Simulation summary

A Si atom (bonded to 3 O at 1.64 to 1.66 Å and 1 Si at 2.59 Å; 1.9 Å from the defect's centre; 2.1 Å into the amorphous SiO2 from the interface at the Si face (0001) of 4H-SiC) at an O vacancy with added F (charge -1; 0.8 Å into the amorphous SiO2 from the interface at the Si face (0001) of 4H-SiC) in a stack of SiO2 on the polar faces of 4H-SiC was studied in PBEsol ΔSCF on HSE06 geometries (remark: atoms' shifts narrowly missed their lab check; one small model of the interface; the passivant doesn't stay bonded at the defect; the frozen core made Si's shifts 12% too large in test molecules; includes this model's interface dipole), where its E$_{B}$(Si 2p) − ⟨E$_{B}$⟩(Si 2p inside defect-free 4H-SiC) equals 0.94 eV, its Si 2p initial-state shift with respect to the average binding energy in the interior of the 4H-SiC without the defect equals 0.33 eV and its Si 2p binding energy shift due to final-state effects, relative to the average inside the 4H-SiC with the defect absent equals 0.61 eV.